Calculated properties

C15 HfNi2 in #227
functional: DFT (r2SCAN)
Hf 5d electron count per atom (filled states): 3.2
normalized first moment of the occupied Hf 5d projected density of states about EF: -2.92 eV
Ni 3d electron count per atom (filled states): 8.8
normalized first moment of the occupied Ni 3d projected density of states about EF: -2.37 eV